{"compound": "ZnGaInO4", "space_group": "P2/m, monoclinic", "system": "Au replacing Ga (Au_Ga), ordered cation arrangement, net magnetization 1 μB (q = +1), 0 μB (q = 0)", "method": "HISS + one-dimensional multiphonon theory with HSE06 coupling", "remark": "other routes probably dominate; such values missed their lab check badly, and real capture can be far faster", "direct multiphonon-emission cross section for valence-band hole capture at 300 K, q = 0 [cm²]": 6.1e-18}